Calculated properties

Au3In4Sb2 (P3m1), Vac_{Au}^{×} (next to 7 In and 1 Sb), supercell size: 36 atoms by HSE06 → DOS near E_F (about ±0.4 eV) 0.320 states/eV per atom
W3VS7Te (P1) by HSEsol (remark: doubtful) → DOS near E_F (about ±0.4 eV) 0.220 states/eV per atom
Hf4RhCu (P4/mmm) by PBEsol → DOS near E_F (about ±0.4 eV) 0.702 states/eV per atom
TaRuCoGa (F-43m), Ta_{Ga}^{×}, supercell size: 32 atoms by r2SCAN+rVV10 → DOS near E_F (about ±0.4 eV) 0.340 states/eV per atom, spin polarisation near the Fermi level 94.98 %, net μ_spin per cell 9.999 μB, maximum spin magnetic moment on a single atom 1.355 μB
Ti3NbCo8 (Cm), Zr substituting for Ti (next to 12 Co and 4 Ti), 1 in 9 by PBEsol (remark: doubtful: it relaxed to a cell whose proportions differ from the given one's by over 8%) → DOS near E_F (about ±0.4 eV) 1.402 states/eV per atom
TaTi3Si4 (Cmc2_1) by HSE12s+SOC → DOS near E_F (about ±0.4 eV) 0.364 states/eV per atom, formation energy referenced to the Pnma phases of TiSi and TaSi -19.12 meV per atom
Hf5MnSb2 (C2/c), Vac_{Mn}^{×}, supercell size: 32 atoms by PBEsol → DOS near E_F (about ±0.4 eV) 0.902 states/eV per atom, maximum spin magnetic moment on a single atom 0.000 μB
MgPt4Ni4 (I4/mmm) by vdW-DF2 → DOS near E_F (about ±0.4 eV) 1.446 states/eV per atom, spin polarisation near the Fermi level -28.59 %, maximum spin magnetic moment on a single atom 0.506 μB
Sr9CaSi6 (C2/m), neutral Si interstitial, 32-atom cell by HSE12s → DOS near E_F (about ±0.4 eV) 0.414 states/eV per atom
NbMoWPt2Si6 (Cm) by LDA (VWN) → DOS near E_F (about ±0.4 eV) 0.477 states/eV per atom
Hf3Zn3N (Fd-3m) by BEEF-vdW (remark: doubtful: the average over energy may be far from the value at the Fermi level itself, and can even change the other way) → DOS near E_F (about ±0.4 eV) 0.598 states/eV per atom
V2Mo7 (P-3m1), N_{i}^{×}, supercell size: 36 atoms by HSE06 → DOS near E_F (about ±0.4 eV) 0.413 states/eV per atom